Simulation summary

tetragonal GeSi$_{9}$ in I$\bar{4}$, No. 82, start: r²SCAN by GW (G0W0 from r2SCAN) -> computed band-gap energy 1.3 eV
tetragonal ThP$_{2}$S$_{6}$ in P4$_{2}$/m, No. 84 by r2SCAN+rVV10 -> calculated density 3.43 g/cm³, energy above the lowest-energy combination of other phases -29 meV/atom, atomisation energy per atom 4.51 eV/atom
orthorhombic NiCo$_{4}$MnMgYb$_{2}$ in Imma, No. 74 by DFT-r2SCAN -> calculated density 8.90 g/cm³, energy above the lowest-energy combination of other phases 63 meV/atom, atomisation energy per atom 3.70 eV/atom, density of states at the Fermi level 1.12 per eV per atom
tetragonal Sn$_{2}$IrBaGe in I4mm, No. 107 by DFT-r2SCAN -> V/N 25 Å^3/atom
NaNbTe2 in P63/mmc by DFT-HSE06 -> computed band-gap energy 0.9 eV
cubic AlWTi$_{2}$ in Fm$\bar{3}$m, No. 225, face: (1 0 0) by DFT-r2SCAN -> surface energy weighted by Wulff facet area fractions 2.46 J/m^2, Wulff area fraction of the main facet family 43 %, equilibrium crystal shape (ECS) flatness 1, elongation of the crystal's equilibrium form 1, sphericity of the Wulff shape 0.98, E$_{f}$ of a 5 nm nanoparticle 0.027 eV/atom
tetragonal Ba$_{3}$SiO$_{5}$ (tribarium silicate) in I4/mcm, No. 140 by a learned potential, on slabs that it relaxed and DFT didn't -> ⟨γ⟩_Wulff (MLIP-relaxed slabs, not DFT-relaxed) 0.94 J/m^2, fractional contribution of the dominant facet family to the Wulff surface area, using MLFF-relaxed rather than DFT-relaxed slabs 49 %, flatness of the Wulff polyhedron based on surface slabs relaxed only with a machine-learned force field 1, elongation of the equilibrium crystal shape from slabs relaxed with a machine-learned potential rather than DFT 1.08, equilibrium morphology sphericity (slabs optimised by ML potential, not by DFT) 0.94
(211)-oriented tetragonal Sn$_{3}$ScCa$_{4}$ surface in I4/mcm, No. 140 by DFT-r2SCAN -> specific surface energy 0.7 J/m^2
(107)-oriented tetragonal Zn$_{2}$PtTa$_{4}$ surface in I4/mmm, No. 139 by DFT-r2SCAN -> specific surface energy 2.2 J/m^2
hexagonal SnIn$_{4}$Mg in P$\bar{6}$m2, No. 187 by r2SCAN+rVV10 -> calculated density 6.66 g/cm³, energy above the lowest-energy combination of other phases 87 meV/atom, atomisation energy per atom 2.62 eV/atom, density of states at the Fermi level 0.44 per eV per atom
SrCaBiTaO6 in R3, (02-21) surface by DFT-r2SCAN -> specific surface energy 1.0 J/m^2
monoclinic TaIn$_{2}$La$_{3}$Sr$_{2}$O$_{12}$ in P2$_{1}$/c, No. 14 by DFT-r2SCAN -> V/N 15 Å^3/atom
tetragonal TaKSi$_{2}$O$_{7}$ in P4bm, No. 100 by derived from the study of a defect (r2SCAN, against HSE06's band edges), and from the study of self-trapping (r2SCAN, with the carrier's self-interaction removed) -> energy to replace an electron hole with H⁺ -1.36 eV
Ga12SbAs2P9 in Cm by the study of doping limits (r2SCAN+rVV10, against HSE06's band edges) -> E$_{F}$ − E$_{V}$ at the p-type doping limit -1.27 eV, E$_{CBM}$ − E$_{pin}$ for n-type doping 0.03 eV
monoclinic Ti$_{4}$Ge$_{7}$TcF$_{32}$ in Pm, No. 6 by r2SCAN+U+rVV10 -> formation enthalpy -2.8 eV/atom
monoclinic LiAsO$_{3}$ (lithium metaarsenate) in C2/c, No. 15 by HSEsol -> magnetization M 0.0 μ_B/atom
fcc cerium by DFT-r2SCAN -> calculated density 9.17 g/cm³, energy above the lowest-energy combination of other phases 1 meV/atom, atomisation energy per atom 3.97 eV/atom, density of states at the Fermi level 1.59 per eV per atom; vs observed: Ce (fcc, Fm-3m): cohesive energy = 423 kJ/mol, or 4.384 eV per atom (sublimation enthalpy at 298 K); Ce (β (hhc)): density = 6.75 g/cm³ (298 K)
rhombohedral Hf$_{2}$ZnSrO$_{6}$ in R$\bar{3}$, No. 148 by DFT-r2SCAN -> formation enthalpy -3.2 eV/atom
(010)-oriented orthorhombic GaRu$_{2}$Sm$_{3}$Ge$_{2}$ surface in Cmcm, No. 63 by RPBE -> ΔE$_{ads}$ of undissociated N$_{2}$ at the RPBE level -0.60 eV
triclinic Er$_{3}$As$_{5}$O$_{12}$ in P1, No. 1 by DFT-r2SCAN (remark: 4f levels left out) -> computed band-gap energy 4.1 eV
SrIr3Ge3 in I4/mmm, (001) surface, slab: large by the study of adsorption in BEEF-vdW (on RPBE's structures) -> BEEF-vdW ensemble uncertainty in the H adsorption energy 0.15 eV, BEEF-vdW uncertainty in the adsorption energy of CO 0.22 eV, BEEF-vdW ensemble uncertainty in the adsorption energy difference between H and CO 0.14 eV
monoclinic Al$_{2}$Zn$_{2}$S$_{5}$ in P2$_{1}$, No. 4 by DFT-r2SCAN -> compression modulus 47 GPa
cubic Al$_{4}$La$_{3}$BaO$_{12}$ in Im$\bar{3}$m, No. 229 by DFT-r2SCAN -> calculated density 6.38 g/cm³, energy above the lowest-energy combination of other phases 55 meV/atom, atomisation energy per atom 6.51 eV/atom, density of states at the Fermi level 0.43 per eV per atom
orthorhombic GaCuSr in Pnma, No. 62 by DFT-r2SCAN -> compression modulus 50 GPa